NaLi2Ba3H9 (space group P-3m1, no. 164); DFT-r2SCAN; electrons per atom (filled shells, Ba 5p) 6.0; band centre from the valence band top (filled shells, Ba 5p) -12.24 eV; electrons per atom (filled shells, H 1s) 1.6; band centre from the valence band top (filled shells, H 1s) -1.69 eV
Ca2Zn6Sn (space group P-3m1, no. 164); DFT-r2SCAN; electrons per atom (filled shells, Zn 3d) 10; band centre from the Fermi level (filled shells, Zn 3d) -7.67 eV; electrons per atom (filled shells, Sn 5s) 1.7; band centre from the Fermi level (filled shells, Sn 5s) -7.78 eV; electrons per atom (filled shells, Sn 5p) 4.2; band centre from the Fermi level (filled shells, Sn 5p) -2.89 eV
Li3CeTe3 (space group R-3, no. 148); r2SCAN+rVV10; electrons per atom (filled shells, Ce 5d) 1.8; electrons per atom (filled shells, Ce 4f) 1.2; band centre from the valence band top (filled shells, Ce 4f) -0.15 eV; electrons per atom (filled shells, Te 5s) 1.7; band centre from the valence band top (filled shells, Te 5s) -10.57 eV; electrons per atom (filled shells, Te 5p) 4.9
CrMnRh2 (space group P4/mmm, no. 123); DFT-r2SCAN; electrons per atom (filled shells, Cr 3d) 4.9; band centre from the Fermi level (filled shells, Cr 3d) -2.05 eV; electrons per atom (filled shells, Mn 3d) 5.5; band centre from the Fermi level (filled shells, Mn 3d) -2.90 eV; electrons per atom (filled shells, Rh 4d) 8.3; band centre from the Fermi level (filled shells, Rh 4d) -2.77 eV
CrFe3 (space group Pm-3n); DFT-r2SCAN; electrons per atom (filled shells, Cr 3d) 5.2; band centre from the Fermi level (filled shells, Cr 3d) -2.64 eV; electrons per atom (filled shells, Fe 3d) 6.7; band centre from the Fermi level (filled shells, Fe 3d) -2.96 eV
MgGa14Sn (space group Amm2, no. 38); DFT-r2SCAN; electrons per atom (filled shells, Sn 5p) 2.5; band centre from the Fermi level (filled shells, Sn 5p) -3.25 eV
Cs3WH7 (space group Fmm2, no. 42); DFT-r2SCAN; electrons per atom (filled shells, Cs 5p) 6.0; band centre from the valence band top (filled shells, Cs 5p) -9.13 eV; electrons per atom (filled shells, W 5d) 4.9; band centre from the valence band top (filled shells, W 5d) -1.79 eV; electrons per atom (filled shells, H 1s) 1.4; band centre from the valence band top (filled shells, H 1s) -2.73 eV
Rb3Pb2NpSe6 (space group C2/m, no. 12); r2SCAN+rVV10; electrons per atom (filled shells, Np 5f) 3.9; band centre from the Fermi level (filled shells, Np 5f) -0.77 eV; electrons per atom (filled shells, Se 4p) 4.7; band centre from the Fermi level (filled shells, Se 4p) -1.60 eV
TiV5Mo4 (space group P4/mmm, no. 123); DFT-r2SCAN; electrons per atom (filled shells, Ti 3d) 2.9; band centre from the Fermi level (filled shells, Ti 3d) -1.23 eV; electrons per atom (filled shells, V 3d) 3.9; band centre from the Fermi level (filled shells, V 3d) -1.54 eV; electrons per atom (filled shells, Mo 4d) 5.4; band centre from the Fermi level (filled shells, Mo 4d) -2.16 eV
La4PtGa12 (space group Im-3m, no. 229); DFT-r2SCAN; electrons per atom (filled shells, Ga 4s) 1.1; band centre from the Fermi level (filled shells, Ga 4s) -5.92 eV; electrons per atom (filled shells, Ga 4p) 1.9; band centre from the Fermi level (filled shells, Ga 4p) -3.02 eV
Sc5Pd4Ga (space group P4/mmm); DFT-r2SCAN; electrons per atom (filled shells, Sc 3d) 1.8; band centre from the Fermi level (filled shells, Sc 3d) -2.33 eV; electrons per atom (filled shells, Pd 4d) 9.3; band centre from the Fermi level (filled shells, Pd 4d) -3.68 eV; electrons per atom (filled shells, Ga 4s) 1.2; band centre from the Fermi level (filled shells, Ga 4s) -6.57 eV
La8Rh3IrAu4 (space group R-3m, no. 166); DFT-r2SCAN; electrons per atom (filled shells, La 5d) 2.1; band centre from the Fermi level (filled shells, La 5d) -2.34 eV; electrons per atom (filled shells, La 4f) 0.2; band centre from the Fermi level (filled shells, La 4f) -2.13 eV; electrons per atom (filled shells, Rh 4d) 8.4; band centre from the Fermi level (filled shells, Rh 4d) -2.42 eV